First-principles data

formula	system	functional	length of the most elongated Cu–Cu bond at 0% strain [Å]	largest interstitial hole radius at 0% strain, measured to the nearest atom centre [Å]
substitutional Ta at the Σ5(310)[001] symmetric tilt grain boundary in fcc Cu	uniaxial tensile strain along the GB normal at 0 K with fixed transverse dimensions, one tantalum atom per 0.20 nm² of GB, bicrystal of 40 sites, 3.6 Å wide at its narrowest, 12 Å between GBs, strain measured from the undoped bicrystal's length	DFT (r2SCAN)	2.56	2.0